Simulation summary

| compound | symmetry | system | method | remark | theoretical band gap [eV] |
|---|---|---|---|---|---|
| K2CoF2Br2 | C2/m, monoclinic | -1% biaxial strain in the (001) plane | PBEsol | doubtful: the cell isn't fully relaxed | 0.21 |